DFT results

Mn3Sn(PO4)6 in P1 | r2SCAN+U | distance to the next valence band of its spin: 0.01 eV
Sb2CNH3F14 in P21/m | r2SCAN+rVV10 shifted to the HSE06 gap | refractive index at 589 nm (perpendicular to the ab plane): 1.43 | refractive index at 589 nm (along a): 1.43 | refractive index at 589 nm (along b): 1.44
Fe₃IrPd₁₂ in P4/mmm, No. 123 | r2SCAN meta-GGA | states at the Fermi level per eV per atom of its element (Fe 3d): 0.64 | states at the Fermi level per eV per atom of its element (Pd 4d): 0.48 | states at the Fermi level per eV per atom of its element (Ir 5d): 1.83
UCo₂ in Fd3̄m, No. 227 | r2SCAN meta-GGA | states at Fermi level with spin-orbit coupling: 0.91 per eV per atom
FrBi(SeO4)2 in R-3 | r2SCAN meta-GGA | volume: 19.1 Å³/atom
Zr2Pt2In in P42/mnm | r2SCAN meta-GGA | volume: 19.4 Å³/atom
K₂Cu₅Te₅ in Cmcm, No. 63 | HSE06 hybrid DFT | computed band gap: 0.00 eV
Ca2Ag4Al5 in Immm | r2SCAN meta-GGA | colour CIELAB (L*): 79 | colour CIELAB (a*): 3 | colour CIELAB (b*): -1 | colour CIELAB (C*): 3
Na₂LiVBr₆ in R3, No. 146 | r2SCAN+U+rVV10 | energy above hull: 41 meV/atom | density: 3.75 g/cm³
Ni4GaSn in Pmc21 | r2SCAN meta-GGA | interband ε2 (3 eV): 8.6 | interband ε2 (5 eV): 11
CaGe(BO₃)₂ in C2/c, No. 15 | r2SCAN meta-GGA | quadrupole coupling size (Ge): 15.2 MHz | highest NQR line (Ge): 2.53 MHz | field gradient Vzz (B): 2.70 ×10²¹ V/m² | field gradient's asymmetry (B): 0.05 | quadrupole coupling size (B): 2.65 MHz | highest NQR line (B): 1.33 MHz
EuMgCdTl in F-43m | r2SCAN meta-GGA | nearest neighbours (Eu–Cd): 3.22 Å | nearest neighbours (Eu–Tl): 3.22 Å | nearest neighbours (Mg–Cd): 3.22 Å
Lu₂ZnO₄ in Fd3̄m, No. 227 | r2SCAN meta-GGA | elastic constant (C11): 227 GPa | elastic constant (C12): 102 GPa | elastic constant (C44): 78.4 GPa
Pa₂Br₈F in Immm, No. 71 | r2SCAN+rVV10 | nearest neighbours (Pa–F): 2.26 Å | nearest neighbours (Pa–Br): 2.65 Å
NbVMn₂ in Pmma, No. 51 | r2SCAN meta-GGA | quadrupole coupling size (V): 0.503 MHz | highest NQR line (V): 0.108 MHz
Ta₂NbFe₈Al in P3m1, No. 156 | r2SCAN meta-GGA | quadrupole coupling size (Al): 0.193 MHz | highest NQR line (Al): 0.058 MHz
Cs₂(SH)Cl in P4/nmm, No. 129 | r2SCAN+rVV10 | quadrupole coupling size (S): 31.8 MHz | highest NQR line (S): 15.9 MHz | field gradient Vzz (Cl): 0.82 ×10²¹ V/m² | field gradient's asymmetry (Cl): 0.00 | quadrupole coupling size (Cl): 1.63 MHz | highest NQR line (Cl): 0.814 MHz
YbSnI₄ in P2/m, No. 10 | r2SCAN+rVV10 | mean Bader charge (Yb): 1.49 e | mean Bader charge (Sn): 0.95 e | mean Bader charge (I): -0.61 e
Tl₆ICl₅ in C2/m, No. 12 | r2SCAN+rVV10 | mean Bader basin volume (Tl): 31.9 Å³ | mean Bader basin volume (I): 47.4 Å³ | mean Bader basin volume (Cl): 32.0 Å³
SrPt₄ZnSb in R3̄, No. 148 | r2SCAN meta-GGA | electrons per atom (filled shells, Sb 5p): 3.3 | band centre from the Fermi level (filled shells, Sb 5p): -4.36 eV
Ni₂Mn₃Nb(PO₄)₆ in P1, No. 1 | r2SCAN+U | mean Bader charge (Ni): 1.46 e | mean Bader charge (Mn): 1.98 e | mean Bader charge (Nb): 2.98 e | mean Bader charge (P): 3.90 e | mean Bader charge (O): -1.47 e
Li₂SiAs₂ in Ibam, No. 72 | r2SCAN meta-GGA | formation energy: -0.49 eV/atom
Sc₃Co₈Sn in P3m1, No. 156 | r2SCAN meta-GGA | resistivity times mean free path along worst axis: 21.4 ×10⁻¹⁶ Ω m² | spin polarisation of current: -8 %
MnFe2GeH in P4/mmm | HSE06 hybrid DFT | computed band gap: 0.00 eV